Computed values

A neutral Zr vacancy in Zr2AuAg (P4/mmm) (32-atom cell, from the pure elements) was studied in DFT (r2SCAN), where its E_f equals 1.69 eV.
Within PET-OMat-S (machine-learned potential), v_Na (q = 0) in NaInP (C2/m, no. 12) (36-atom supercell, referenced to the pure elements) is found to have an E_f of 1.04 eV.